Simulation summary

- CaPt₃O₆ (calcium platinum oxide) in Cmmm, temperature: 300, grain: 1000: r²SCAN lattice thermal conductivity in its best direction at 300 K by the Boltzmann equation in r2SCAN 50.32 W/(m K), mean lattice thermal conductivity with one isotope of each element at 300 K by the Boltzmann equation in r2SCAN 43.18 W/(m K), share of the heat-carrying phonons' scattering that is by four-phonon collisions at 300 K by the Boltzmann equation in r2SCAN 4.8 %, free path beyond which half of the heat is carried at 300 K by the Boltzmann equation in r2SCAN 164.7 nm, lattice thermal conductivity along a at 300 K by the Boltzmann equation in r2SCAN 42.13 W/(m K), lattice thermal conductivity along b at 300 K by the Boltzmann equation in r2SCAN 35.34 W/(m K)
- Mn5FeAs4 in P-4m2: r²SCAN bulk modulus 57 GPa
- Cu2Ta3NbO11 in Cc, temperature: 300: r²SCAN mean lattice thermal conductivity with one isotope of each element at 300 K by the Boltzmann equation in r2SCAN 2.13 W/(m K), share of the heat-carrying phonons' scattering that is by four-phonon collisions at 300 K by the Boltzmann equation in r2SCAN 18.2 %, free path beyond which half of the heat is carried at 300 K by the Boltzmann equation in r2SCAN 6.6 nm
- Cu₃GeTa₂NbO₁₁ in C222₁: r2SCAN+U volume 11.2 Å³/atom
- BaY3Te4 in P63mc: r2SCAN, from the optical spectrum plasma energy of the free electrons 2.77 eV
- dihafnium nitride in P3̄m1, spin-orbit: if heavy: the Boltzmann equation for a metal (r2SCAN, scaled by Ziman's formula, with PBEsol's spin-orbit correction) phonon-limited resistivity at 77 K by Ziman's formula in r2SCAN, with any correction for spin-orbit coupling 6.16 μΩ cm
- SrSc₂Se₄ (strontium scandium selenide) in Pnma: HSE calculated least direct gap 1.80 eV
- triiron nitride in C222₁, double counting: fixed, bands: r2scan, kelvin: 600: r2SCAN+DMFT at 600 K with a fixed double counting, paramagnetic, with an assumed rate for phonons resistivity at 600 K by DMFT 106 μΩ cm